wurtzite AlP (P6_3mc, hexagonal) / r2SCAN+rVV10 / magnetization M: 0.00 μB per atom
NiThSi3 (I4mm, tetragonal) / DFT (r2SCAN) / magnetization M: 0.00 μB per atom
LaPdGe (Pnma) / DFT (r2SCAN) / magnetization M: 0.00 μB per atom
Al4LaC3N (Cm, monoclinic) / DFT (r2SCAN) / magnetization M: 0.00 μB per atom
Al2TeSe (P3m1) / rev-vdW-DF2 / magnetization M: 0.00 μB per atom
Pd5Ba4P3 (P1, triclinic) / DFT (r2SCAN) / magnetization M: 0.00 μB per atom
Ca2Sb2O7 (Imma) / DFT (r2SCAN) / magnetization M: 0.00 μB per atom
TbLiCs2Cl6 (Fm-3m, cubic) / r2SCAN+rVV10 (remark: 4f moments left out) / magnetization M: 0.00 μB per atom